DFT results

amorphous InGaZnO4 (cooled at 3 K/ps), Zn atom (bonded to 4 O; 3.23 Å from the defect) at interstitial H (charge -1; as H on metal; nearest metals Zn at 1.7 Å, Zn at 1.9 Å, In at 2.2 Å, Ga at 2.7 Å and Ga at 3.1 Å)
functional: LAK on r2SCAN geometries
remark: such values missed their lab check; a learned potential made the glass; usually not the lowest form at this charge; includes a lasting rearrangement of the glass
electric quadrupole interaction constant C_Q(⁶⁷Zn): -20.3 MHz